First-principles data

| formula | symmetry | system | functional | calculated bandgap [eV] |
|---|---|---|---|---|
| HfZrMn4 | F-43m | -1% uniaxial strain along [110] | hybrid DFT (HSE06) | 0.00 |
| Zn3S2Te | Imm2 | - | GW (G₀W₀@r2SCAN) | 2.48 |